DFT results

We ran r2SCAN on the In2 Mg1 Rh3 (110) surface (P4/mmm) (6.7 Å thick) and found that its WF is 4.49 eV. We ran r2SCAN on Ag3 Ge1 Mg4 (R-3m) and found that its average DOS within approximately ±0.4 eV of the Fermi level is 0.262 states/eV per atom. When Rh2O3(II)-type Ga2O3 is calculated with r2SCAN+D3(BJ), the formation energy is -2.06 eV per atom. As measured, Ga2O3 (C2/m) has a formation enthalpy of -1089 kJ/mol, or -2.257 eV/atom (298.15 K). We ran HSE06 on arsenic on the phosphorus site (As_P) (site 3 of 3) in Al4 N1 P3 (R3m) (substituted fraction x = 1/12) (remark: doubtful: it includes the strain energy of another functional's geometry) and found that its substitutional energy is 0.46 eV.